HSE gives Ru substituting for Ir (11-fold site) in Mg2Ta2Ir3 in R-3m (1 in 12) a ΔE_sub of 0.83 eV. vdW-DF3-opt1 gives a Pt-for-Au substitution (PtAu) (next to 8 Au and 4 Cu) in CuAu4 in I4/mmm, no. 139 (1-in-20 replacement) (remark: doubtful: it includes the strain energy of another functional's geometry) a ΔE_sub of -0.14 eV. rVV10 predicts that a Ge-for-Sb substitution (GeSb) (next to 3 S and 3 Te) in Sb2S2Te in R3m, no. 160 (1-in-14 replacement) has a ΔE_sub of 0.35 eV. HSE predicts that a Mg-for-Cu substitution (MgCu) in Cu4SrAs2 in P4_2/mnm, no. 136 (1-in-16 replacement) has a ΔE_sub of -0.61 eV. r²SCAN gives Ga substituting for Si in Lu2SiO5 in P21/c (1 in 4) a ΔE_sub of 5.62 eV. r²SCAN gives a W-for-Y substitution (WY) in YB6 in Pm-3m, no. 221 (1-in-4 replacement) a ΔE_sub of 6.09 eV. HSE predicts that a Ti-for-In substitution (TiIn) (next to 3 As and 1 P) in Ga3In4P3As4 in Cm, no. 8 (1-in-12 replacement) has a ΔE_sub of -0.19 eV. DFT-LDA gives Pd substituting for Cu (site 4 of 4) in Ag3Cu2 in P4mm (1 in 16) (remark: doubtful: it includes the strain energy of another functional's geometry) a ΔE_sub of -0.40 eV. optB86b-vdW gives a Bi-for-Ti substitution (BiTi) in TiSe2O6 in R3, no. 146 (1-in-4 replacement) (remark: doubtful: it includes the strain energy of another functional's geometry) a ΔE_sub of 6.22 eV. r²SCAN gives a Si-for-C substitution (Si(C)) (next to 4 Nb and 2 V) in VNb4C5 in C2/m, no. 12 (1-in-15 replacement) a ΔE_sub of 2.40 eV. GGA-PBEsol gives an Ag-for-Rh substitution (AgRh) in Sn2Rh in I4/mcm, no. 140 (1-in-8 replacement) (remark: doubtful) a ΔE_sub of 1.43 eV. r2SCAN+rVV10 gives a Si-for-Al substitution (SiAl) in AlCrIn2O6 in R3, no. 146 (1-in-4 replacement) a ΔE_sub of 2.78 eV. optPBE-vdW gives Au substituting for Mg in Mg2Y3Al in P-3m1 (1 in 12) (remark: doubtful: it includes the strain energy of another functional's geometry) a ΔE_sub of -1.47 eV. LAK predicts that Cs substituting for K (next to 6 Br) in K5HBr4 in I4/mmm (1 in 15) (remark: doubtful: it includes the strain energy of another functional's geometry) has a ΔE_sub of 0.33 eV. WC predicts that a S-for-Br substitution (SBr) in Ag3Br2Cl2 in P-1, no. 2 (1-in-10 replacement) (remark: doubtful: it includes the strain energy of another functional's geometry) has a ΔE_sub of 1.28 eV. HSE gives a W-for-Ti substitution (WTi) in Ti2Zr3Sb3 in P6_3/mcm, no. 193 (1-in-8 replacement) (remark: doubtful: it includes the strain energy of another functional's geometry) a ΔE_sub of 2.14 eV. MACE-MPA-0 (machine-learned potential) predicts that a Fe-for-Cu substitution (FeCu) in Cu2RhBa2 in R-3m, no. 166 (1-in-14 replacement) has a ΔE_sub of 0.34 eV. MACE-MPA-0 (machine-learned potential) gives a Sn-for-In substitution (SnIn) in In2MgSr8 in Immm, no. 71 (1-in-6 replacement) a ΔE_sub of -0.57 eV. r2SCAN+rVV10 gives a Pt-for-Pd substitution (PtPd) in ZnCu6Pd in P-6m2, no. 187 (1-in-6 replacement) (remark: doubtful: it includes the strain energy of another functional's geometry) a ΔE_sub of -0.25 eV. GGA-PBEsol predicts that a Li-for-W substitution (LiW) in WO3 in P-42_1m, no. 113 (1-in-8 replacement) has a ΔE_sub of 8.43 eV. SG4 predicts that a Cu-for-Ag substitution (CuAg) in AgRu4MoNb2 in P4/mmm, no. 123 (1-in-4 replacement) (remark: doubtful: it includes the strain energy of another functional's geometry) has a ΔE_sub of -0.70 eV. r²SCAN predicts that a Fe-for-Al substitution (FeAl) in τ-AlMn (1-in-16 replacement) has a ΔE_sub of 0.65 eV. r²SCAN predicts that a Sc-for-Ba substitution (ScBa) in tetragonal perovskite TiBaO3 (1-in-8 replacement) has a ΔE_sub of 0.67 eV. optB88-vdW gives As substituting for Se (next to 2 Pt and 1 Sn) in SnPtSe4 in C2/m (1 in 24) a ΔE_sub of 0.83 eV. GGA-PBEsol gives a Zn-for-In substitution (ZnIn) (8-fold site) in In5Ru4La9 in I4/mmm, no. 139 (1-in-10 replacement) a ΔE_sub of 0.72 eV. r²SCAN predicts that a vanadium-for-W substitution (site 3 of 4) in W3Ta2 in P4/mmm, no. 123 (1-in-24 replacement) has a ΔE_sub of 0.12 eV. HSE gives a Ga-for-In substitution (GaIn) (site 2 of 3) in In2Pt3 in P6_3/mmc, no. 194 (1-in-16 replacement) a ΔE_sub of -0.14 eV. GGA-PBEsol predicts that Y substituting for Ca in CaMgAl4 in F-43m (1 in 8) has a ΔE_sub of -0.63 eV. PET-OMat-S (machine-learned potential) gives Fe substituting for Co in Ti2Mn2IrCoGe2 in P-4m2 (1 in 4) a ΔE_sub of 0.05 eV. PET-OMat-S (machine-learned potential) gives an Al-for-Ge substitution (AlGe) (site 1 of 3) in Ge5Si7 in P2, no. 3 (1-in-10 replacement) a ΔE_sub of 0.44 eV. optB88-vdW predicts that a La-for-Sr substitution (LaSr) (site 2 of 2) in Al3ZnSr2 in Cm, no. 8 (1-in-8 replacement) (remark: doubtful: it includes the strain energy of another functional's geometry) has a ΔE_sub of -0.48 eV. r²SCAN gives an Au-for-Cu substitution (AuCu) (next to 8 Al and 4 Pt) in Al3Cu2Pt3 in P4mm, no. 99 (1-in-8 replacement) a ΔE_sub of -0.31 eV.